Computed values

DFT (r2SCAN) run on ordered Ba2Zn0.5Cd0.5 (No. 65) finished: cell length a = 5.974 Å, unit cell dimension b = 15.39 Å, lattice constant c = 5.974 Å, ρ = 4.397 g/cm³, mean NN distance = 3.569 Å, shortest Ba–neighbor distance in the first coordination shell = 3.568 Å
r²SCAN+D3(BJ) run on Hf2S3Se3Ti (No. 1), pressurized to 4.5 GPa finished: cell length a = 6.149 Å, unit cell dimension b = 6.158 Å, lattice constant c = 6.672 Å, ρ = 6.583 g/cm³, mean NN distance = 2.482 Å, shortest Se–neighbor distance in the first coordination shell = 2.542 Å